{"compound": "Al3PAs2", "space_group": "Cc", "system": "(010) surface, 17.9 Å film", "method": "PET-MAD-S 1.6 (machine-learned potential)", "γ_surf [J/m^2]": 0.91}